## overall ALD reaction Ru(PF3)5(g) + 15 CH3CH(CH3)OH(g) → Ru(s) + 15 CH3C(CH3)O(g) + 5 PH3(g) + 15 HF(g)
rev-vdW-DF2 results
remark: this method missed its lab check, putting depositions too far uphill
ΔE_rxn (electronic): 20.32 eV
free energy of reaction, ΔGr, at 200 °C and a partial pressure of 1 bar for each gas: 2.74 eV
free energy of reaction, ΔGr, at 300 °C and a partial pressure of 1 bar for each gas: -0.35 eV
free energy of reaction, ΔGr, at 400 °C and a partial pressure of 1 bar for each gas: -3.45 eV

## the reaction 2/3 Al(CH3)3(g) + MoI4(g) → Mo(s) + 2/3 AlI3(g) + 2 CH3I(g)
r2SCAN+rVV10//rev-vdW-DF2 results
remark: this method missed its lab check, putting depositions too far uphill
ΔE_rxn (electronic): -0.53 eV
free energy of reaction, ΔGr, at 200 °C and a partial pressure of 1 bar for each gas: -0.92 eV
free energy of reaction, ΔGr, at 300 °C and a partial pressure of 1 bar for each gas: -1.00 eV
free energy of reaction, ΔGr, at 400 °C and a partial pressure of 1 bar for each gas: -1.08 eV

## reaction Rh(EtCp)(cod)(g) + 9/2 CH3CH(CH3)OH(g) → Rh(s) + 9/2 CH3C(CH3)O(g) + 15/2 C2H4(g), cod: 1,5-cyclooctadiene
rev-vdW-DF2 results
remark: this method missed its lab check, putting depositions too far uphill
ΔE_rxn (electronic): 5.96 eV
free energy of reaction, ΔGr, at 200 °C and a partial pressure of 1 bar for each gas: -0.61 eV
free energy of reaction, ΔGr, at 300 °C and a partial pressure of 1 bar for each gas: -1.81 eV
free energy of reaction, ΔGr, at 400 °C and a partial pressure of 1 bar for each gas: -3.01 eV

## overall reaction IrF6(g) + (3/2) SiH4(g) = Ir(s) + (3/2) SiF4(g) + 3 H2(g)
optB88-vdW//rev-vdW-DF2 results
remark: this method missed its lab check, putting depositions too far uphill
ΔE_rxn (electronic): -13.63 eV
free energy of reaction, ΔGr, at 200 °C and a partial pressure of 1 bar for each gas: -14.70 eV
free energy of reaction, ΔGr, at 300 °C and a partial pressure of 1 bar for each gas: -14.91 eV
free energy of reaction, ΔGr, at 400 °C and a partial pressure of 1 bar for each gas: -15.12 eV